Computed values

According to r2SCAN, W (Im-3m) has a theoretical VBM–CBM gap of 0.00 eV. As measured, it has a band gap of 0 eV (a metal, no gap).
According to an optimally tuned hybrid with spin-orbit coupling, O7Sn2Te (C2221, #20) has a theoretical VBM–CBM gap of 3.12 eV.
At the HSE06+D3 level, Cl2Ti (R-3m, #166) (spin polarization neglected) shows a theoretical VBM–CBM gap of 1.28 eV.
At the r2SCAN level, Al7N5 (P3m1) shows a theoretical VBM–CBM gap of 0.00 eV.
At the r2SCAN level, LuPt2Si2 (P4/nmm) shows a theoretical VBM–CBM gap of 0.00 eV.
At the HSE06 level, F2TeTh (I-4m2, #119) shows a theoretical VBM–CBM gap of 3.50 eV.
At the r2SCAN+D4 level, AsNbO5 (C2, #5) shows a theoretical VBM–CBM gap of 3.55 eV.
According to HSE06, O6RbTaW (Imma, #74) has a theoretical VBM–CBM gap of 4.23 eV. When O6RbTaW (Fd-3m) is measured, the band gap is 3.8 eV (powder).
At the r2SCAN+rVV10 level, ZrAuGa (P-6m2) shows a theoretical VBM–CBM gap of 0.00 eV.
At the HSE06+D3 level, Cu3TaTe4 (P-43m) shows a theoretical VBM–CBM gap of 1.65 eV.
According to r2SCAN+rVV10, Ca2Sb (I4/mmm) has a theoretical VBM–CBM gap of 0.08 eV.
At the HSE06 level, La2MoO12Te3 (Pnma, #62) shows a theoretical VBM–CBM gap of 4.30 eV.
At the HSE06+D3 level, CaSc2Se4 (R-3m, #166) shows a theoretical VBM–CBM gap of 2.03 eV.
According to HSE06, BLaN2 (R-3c, #167) has a theoretical VBM–CBM gap of 3.09 eV.
According to r2SCAN, AcGaGe (P6/mmm) has a theoretical VBM–CBM gap of 0.00 eV.
At the HSE06 level, CdCrO4 (Cmcm, #63) shows a theoretical VBM–CBM gap of 3.50 eV.